Calculated properties

| compound | space group | case | experimental value | method | calculated VBM–CBM gap [eV] |
|---|---|---|---|---|---|
| BeGeSb2 | I-42d | - | - | rMS-RPBEl | 0.19 |
| monoclinic HfO2 | #14 | sheared by +3% between the [100] and [010] axes | unstrained HfO2 (monoclinic, P21/c): band gap = 5.8 eV | DFT-PBEsol | 3.96 |